Computed values

Crystal; Space group; Method; Remark; Enthalpy of mixing ΔH_mix from the Pm end members NbPtS3Se and TaPtS3Se [meV atom⁻¹]
Nb1 Pt2 S6 Se2 Ta1; Cm, no. 8; rev-vdW-DF2; doubtful: it includes the strain energy of another functional's geometry; -0.229